First-principles data

When bis(ethylcyclopentadienyl)ruthenium adsorbed on a full inhibitor layer of 3-hexyne (bound by hexyne → C6H9* + ½ H2; 3.4 per nm²) on clean (110) facet of W (supercell area of 1.48 nm²) is calculated with r²SCAN+rVV10 (remark: not checked against measurements), the molecular adsorption energy (negative if bound) is -0.75 eV.

We ran r²SCAN+rVV10 on bis(ethylcyclopentadienyl)ruthenium adsorbed on hydroxylated ZrO2(-111) in the monoclinic phase, with 4.5 bridging OH/nm² (supercell area of 1.33 nm²) (remark: not checked against measurements) and found that its molecular adsorption energy (negative if bound) is -1.09 eV.

We ran HSE06-D3(BJ)//r²SCAN+rVV10 on (cyclopentadienyl)tris(dimethylamido)hafnium adsorbed on a full inhibitor layer of methanesulfonic acid (bound by MeSO3H + OH* → CH3SO3* + H2O; 3.4 per nm²) on amorphous SiO2 with 4.1 OH/nm² (supercell area of 1.45 nm²) (remark: not checked against measurements; one patch of a glass that a learned potential made; the slab has a lower form) and found that its molecular adsorption energy (negative if bound) is -0.84 eV.

When CF3C2H4SH adsorbed on clean (0001) facet of Ru (supercell area of 1.01 nm²) is calculated with r²SCAN+rVV10, the molecular adsorption energy (negative if bound) is -1.94 eV.

When MoCl5 adsorbed on a full inhibitor layer of benzotriazole (bound by benzotriazole + NH2* → C6H4N3* + NH3; 3.4 per nm²), less one molecule per cell, on a-Si3N4 with 4.3 NH2/nm² and 4.3 NH/nm² (supercell area of 1.16 nm²) is calculated with r²SCAN+rVV10 (remark: not checked against measurements; one patch of a glass that a learned potential made; the slab has a lower form), the molecular adsorption energy (negative if bound) is -1.24 eV.

When bis(cyclopentadienyl)ruthenium adsorbed on amorphous HfO2 with 6.7 OH per nm² (1.19 nm² cell) is calculated with r²SCAN+rVV10 (remark: not checked against measurements; one patch of a glass that a learned potential made), the molecular adsorption energy (negative if bound) is -1.08 eV.

When RuO4 adsorbed on a full inhibitor layer of 1,3-dimethylimidazol-2-ylidene (bound by IMe → C5H7N2* + ½ H2; 3.4 per nm²), less one molecule per cell, on bare TiN(100) (1.78 nm² cell) is calculated with optB88-vdW//r²SCAN+rVV10 (remark: not checked against measurements; its electronic state is in doubt), the molecular adsorption energy (negative if bound) is -6.66 eV.

When bis(cyclopentadienyl)dihydridomolybdenum adsorbed on a full inhibitor layer of aniline (bound by aniline → C6H6N* + ½ H2; 2.6 per nm²) on clean (110) facet of Mo (supercell area of 1.54 nm²) is calculated with optB88-vdW//r²SCAN+rVV10 (remark: not checked against measurements), the molecular adsorption energy (negative if bound) is -0.86 eV.

We ran r²SCAN+rVV10 on butyltrihydroxysilane adsorbed on bare Cu(111) (0.88 nm² cell) (remark: crowded by its periodic images) and found that its molecular adsorption energy (negative if bound) is -1.12 eV.

When H2 adsorbed on a full inhibitor layer of trichloro(propyl)silane (bound by Si(nPr)Cl3 + H* → SiC3H7Cl2* + HCl; 2.7 per nm²) on amorphous Al2O3 with 7.2 OH/nm² (supercell area of 1.11 nm²) is calculated with r²SCAN+rVV10 (remark: this method missed its lab check on layers' densities and losses; one patch of a glass that a learned potential made; the slab has a lower form), the molecular adsorption energy (negative if bound) is -0.12 eV.